Task: estimate the r2SCAN result for HgB4O6F2 (P-1, No. 2).
Answer: density-of-states mass m_d* for holes 7.8 m_0, effective density of states in the valence band at room temperature 5.5e+20 cm⁻³ and energy separation ΔE to the next valence band 0.01 eV

Task: estimate the r2SCAN result for Ce(AsO4)Br (C2/m).
Answer: mean atomic volume 17 Å3/atom

Task: estimate the r2SCAN result for LaY8 (Fmm2, No. 42).
Answer: ω_p 2.12 eV, √⟨v_F²⟩ 2.40 ×10⁵ m/s, electrical resistivity times electron MFP 29.2 ×10⁻¹⁶ Ω m², minimum plasma frequency 1.58 eV, ω_p,max 2.62 eV and best-axis ρλ 19.7 ×10⁻¹⁶ Ω m²

Q: What does r2SCAN give for TaNiZn (P-62m, No. 189)?
A: The DOS at the Fermi level (SOC included) is 0.46 per eV per atom and the cohesive energy with SOC is 4.71 eV per atom.